| formula | case | functional | remark | E_b vs. free H atom (E_F = E_c of GaN, > 0 if bound) [eV] |
|---|---|---|---|---|
| a Si dangling bond (backed by three N) with added H near the interface of Si3N4 on the polar faces of GaN | 1.0 Å into the amorphous Si3N4 from interface 2, the N face, (000-1), of GaN against Si3N4 | HISS | one site in one model; a lower structure may be missing; not checked against measurements | 3.77 |